Calculated properties

Compound; Space group; Case; observed; Method; Remark; Result
Ca2SbF; P4/mmm; -; -; SevenNet-0 (machine-learned potential); -; incompressibility 43 GPa
titania-II; Pbcn; ε_biax = -2% in the (100) plane; unstrained TiO2 (anatase, I41/amd): electron mass 1 m_e (single crystal); DFT (LDA); doubtful; conduction-band effective mass 2.11 m_0
cubic ZrO2; Fm-3m; -; "Young's modulus 200 GPa (cubic, ceramic, 293 K), C11 410 GPa (cubic, single crystal), C12 110 GPa (cubic, single crystal), C44 60 GPa (cubic, single crystal); ZrO2 (monoclinic, P21/c): shear modulus 97 GPa (polycrystal, extrapolated to zero porosity)"; DFT-PBE; -; "modulus of rigidity (Hill average) 103.7 GPa; VRH Young's modulus 271.5 GPa; elastic stiffness constant C11 516.5 GPa; elastic stiffness constant C12 96.60 GPa; elastic stiffness constant C44 61.98 GPa"
Si2C3; R3m; -; -; DFT (LDA); doubtful: it includes the strain energy of another functional's geometry; formation energy from the elements 0.41 eV atom⁻¹
lithium niobium bismuth oxide Li2NbBiO6; R3; ε_biax = -0.5% in the (0001) plane; -; DFT-PBEsol; -; conduction-band effective mass 0.62 m_0
cadmium tin oxide CdSnO2; P4/nmm; pressure: 1.5 GPa; -; DFT (LDA); -; volume 14.8 Å³ per atom
Hg6Se5Te; R3; -; -; PET-OMAD-S (machine-learned potential); -; formation energy from the elements -0.19 eV atom⁻¹
Al2NAs; P-4m2; -; -; PET-OMAD-S (machine-learned potential); -; formation energy from the elements -0.61 eV atom⁻¹
MnZnSe2; P-3m1; -; -; DFT-HSE06; -; magnetization M 1.25 μB per atom
iron cobalt boride FeCo2B; Pnma; -; -; DFT-PBEsol; -; magnetization M 1.11 μB per atom
MgTa2O6 (magnesium tantalate); P-421m; -; -; DFT (LDA); -; conduction-band effective mass 1.20 m_0
CrN (chromium mononitride); I4/mmm; -; CrN (phase not stated): ordered moment 2.4 μB (for Cr, 77 K); SCAN; -; maximum site-projected spin moment 2.552 μ_B